## Ca2AuP (Fm-3m)
LDA results
VRH shear modulus G: 38.22 GPa
Young's modulus (Voigt–Reuss–Hill average): 96.55 GPa
stiffness matrix element C11: 140.7 GPa
stiffness matrix element C12: 31.53 GPa
stiffness matrix element C44: 30.00 GPa